{"compound": "scheelite-type uranium orthosilicate", "method": "MVS", "remark": "doubtful", "density of states within about 0.4 eV of the Fermi level [states/eV per atom]": 0.346, "spin polarisation near the Fermi level [%]": 100}
{"compound": "tetragonal Ba2SrIn", "space_group": "#82", "system": "(100) facet, d_slab = 14.1 Å", "method": "DFT-PBEsol", "surface energy [J/m2]": 0.40}
{"compound": "monoclinic Ag2SbF8", "space_group": "#12", "system": "(001) facet, d_slab = 8.8 Å", "method": "DFT-PBEsol", "electron affinity [eV]": 7.10}
{"compound": "orthorhombic TaFeAs", "space_group": "#62", "method": "DFT (LDA)", "density of states within about 0.4 eV of the Fermi level [states/eV per atom]": 0.567}